{"compound": "the reaction CH3C(CH2)CH3* → CH3C(CH)CH3* + H* on Mo(110)", "method": "harmonic transition-state theory on RPBE//rev-vdW-DF2", "log10(k_1/s⁻¹), forward step, T = 200 °C": 8.8, "log10(k_1/s⁻¹), forward step, T = 300 °C": 9.6, "log10(k_1/s⁻¹), forward step, T = 400 °C": 10.2, "log10 of the backward rate constant in site⁻¹ s⁻¹ at 300 °C and unit coverages": 5.4, "log10 of the reactive sticking coefficient at 300 °C": -4.6}
{"compound": "Cl/Si(100)-(2×1) with Cl-Si-Si-Cl dimers", "system": "etch step (*Si)2(*SiCl)Si• + FNO(g) → (*Si)2(*SiCl)SiF + NO(g) (the dangling bond taking F from FNO), 1.18 nm² cell", "method": "HSE06-D3(BJ)//r²SCAN+rVV10 with a ωB97M-V cluster correction", "remark": "r2SCAN+rVV10 missed its lab check on barriers; its electronic state is in doubt; no saddle was found; semilocal DFT tends to lower or remove radicals' barriers", "overall energy barrier (largest increase from any state to a subsequent one, including desorption) [eV]": 0.07}
{"compound": "gas-phase dissociation HNsBu2 → CH3CH2CH(CH3)NHC(CH3)CH2CH3 + H", "system": "parent molecule: di-sec-butylamine", "method": "ωB97M-V//ωB97X-D3(BJ)", "remark": "not checked against measurements", "BDE(0 K) [eV]": 3.80}
{"compound": "amorphous Ga-Zn mixed oxide with a molar Ga-to-Zn ratio of 1:1", "system": "Zn atom (bonded to 4 O; 3.00 Å from the defect) at interstitial H (charge -1; as H on metal; nearest metals Zn at 1.6 Å, Ga at 2.6 Å, Zn at 2.6 Å, Zn at 3.0 Å and Ga at 3.1 Å)", "method": "DFT (r2SCAN)", "remark": "such values missed their lab check; a learned potential made the glass; usually not the lowest form at this charge; the sign means little, as η is near 1", "zinc-67 quadrupolar coupling C_Q [MHz]": 15.3, "electric field gradient asymmetry parameter": 0.91}
{"compound": "the reaction Si3H8* → SiH3SiH2* + SiH3* on Si-terminated NbSi2(10-12)", "method": "rev-vdW-DF2", "remark": "not checked against measurements", "reaction energy relative to isolated adsorbed species, without coadsorbate interactions [eV]": -0.98}
{"compound": "LaF3 (0001)", "system": "reaction La* + 3 F* + PMe3(g) → La vacancy + LaF3(PMe3)(g) at a top La atom (originally bonded to 9 F), 1.33 nm² cell", "method": "HSE06-D3(BJ)//r²SCAN+rVV10", "remark": "not checked against measurements", "net reaction energy per atom removed [eV]": 4.94}
{"compound": "Cu(111) with 4.6×10¹⁴ cm⁻² F adsorbed on the terrace", "system": "etch step *CuF + *F → CuF2(g) (the Cu is an adatom, and takes F from the terrace), 0.88 nm² cell", "method": "rev-vdW-DF2//r²SCAN+rVV10", "remark": "not checked against measurements; the open-shell product is less sure", "overall barrier including desorption (largest rise from any state to a later one) [eV]": 2.72}
{"compound": "the gas-phase dissociative ionization e⁻ + AlCl(NMe3) → AlCl⁺ + NMe3 + 2 e⁻", "method": "CCSD(T)//ωB97X-D3(BJ)", "remark": "not checked against measurements", "0 K thermochemical limit for the reaction [eV]": 9.90}